Simulation summary

3R-CaSi2 (space group R-3m) by optB86b-vdW => net spin moment 0.00 μB/atom
Y<sub>4</sub>Pd<sub>3</sub>Ga<sub>16</sub> (space group P4/mmm), (203) surface by GGA-PBEsol => specific surface energy 1.12 J/m²
β-Li<sub>3</sub>PO<sub>4</sub> (space group Pmn2<sub>1</sub>) by TASK => calculated TASK band gap indirectness (E<sub>dir</sub> − E<sub>g</sub>) 0.10 eV
CaMg<sub>3</sub>Si<sub>4</sub>O<sub>12</sub> (space group C2) by r²SCAN => formation energy -3.12 eV atom⁻¹
LaAu (space group Cmcm) by r²SCAN => density ρ 10.06 g/cm3, energy relative to the most stable decomposition products -78 meV/atom, E<sub>coh</sub> 4.58 eV atom⁻¹, Fermi-level density of states 0.63 per eV per atom
Mg2TeSe (space group R3m) by strained cells' levels (r²SCAN, without spin-orbit coupling) => deformation potential constant E<sub>1</sub> for electrons 2.3 eV
La2Pt3Ge (space group R-3m) by Meep, on r²SCAN => wire-grid polarizer extinction ratio at 365 nm 24.2 dB, WGP transmission T (λ = 365 nm) 65 %
MgGeAs<sub>2</sub> (space group I-42d) by HSE06+D3 => calculated smallest direct gap 1.78 eV, bandgap calculated with spin–orbit coupling (SOC) 1.72 eV, density ρ 4.33 g/cm3, energy relative to the most stable decomposition products 33 meV/atom